Calculated properties

## YCu₂GaAl in #129
r²SCAN results
CIELAB lightness: 75
a* value: 15
b* (CIELAB color): 3
CIELAB chroma C*: 16

## Sc₃PdAu₂ in #123
r²SCAN results
CIELAB lightness: 66
a* value: 17
b* (CIELAB color): 17
CIELAB chroma C*: 24

## Y4Cu3Ag in Pmmm
r²SCAN results
CIELAB lightness: 69
a* value: 3
b* (CIELAB color): 6
CIELAB chroma C*: 7

## Cu2Sn3 in P63/mmc
r²SCAN results
CIELAB lightness: 91
a* value: 0.00
b* (CIELAB color): 5
CIELAB chroma C*: 5

## Sc₃Ni₄Sn₂ in #164
r²SCAN results
CIELAB lightness: 72
a* value: 4
b* (CIELAB color): -1
CIELAB chroma C*: 4

## Ca₃Zn₄Si₄ in #71
r²SCAN results
CIELAB lightness: 72
a* value: -1
b* (CIELAB color): -6
CIELAB chroma C*: 6

## Ta₅Mo₄Co in #123
r²SCAN results
CIELAB lightness: 78
a* value: 1
b* (CIELAB color): 1
CIELAB chroma C*: 2

## Y₂Ni₄AuAs₃ in #115
r²SCAN results
CIELAB lightness: 74
a* value: -2
b* (CIELAB color): 1
CIELAB chroma C*: 2

## Mg2SnS in R-3m
r²SCAN results
CIELAB lightness: 77
a* value: 0.00
b* (CIELAB color): 6
CIELAB chroma C*: 6

## TaPt₈Ga₂ in #12
r²SCAN results
CIELAB lightness: 79
a* value: 0.00
b* (CIELAB color): -1
CIELAB chroma C*: 1

## BaCu₂Sn in #194
r²SCAN results
CIELAB lightness: 76
a* value: -1
b* (CIELAB color): 6
CIELAB chroma C*: 6

## CaAu₆Zn₆ in #71
r²SCAN results
CIELAB lightness: 89
a* value: 1
b* (CIELAB color): 1
CIELAB chroma C*: 1